Computed values

## bare (111)-oriented rhodium surface, surface Rh atom (bonded to 9 Rh, and to Si of the adsorbate; 0.1 Å above the adsorbate-free surface's top heavy atom) beside reacted SiCl4 (split into Cl3Si (on Rh) and Cl (on Rh)), at a coverage of 1.01/nm²
r2SCAN on r2SCAN+rVV10 geometries results
remark: other products may be lower
Bader charge of Rh (ground state): -0.52 e
Bader charge of Rh (with the core hole, counting its charge): -0.56 e